Calculated properties

Q: What does r2SCAN ΔSCF on HSE06 geometries give for an As atom (bonded to 2 Ga at 2.40 to 2.42 Å and 1 Al at 2.68 Å; 0.0 Å from the defect's centre; 0.7 Å into the GaAs from the interface) at an As dangling bond (backed by two Ga and one Al) (charge -1; 0.7 Å into the GaAs from the interface) in a stack of Al2O3 on As-terminated GaAs(001) (remark: atoms' shifts narrowly missed their lab check; one small model of the interface)?
A: The E_B(As 3d) − ⟨E_B⟩(As 3d inside defect-free GaAs) is -1.08 eV.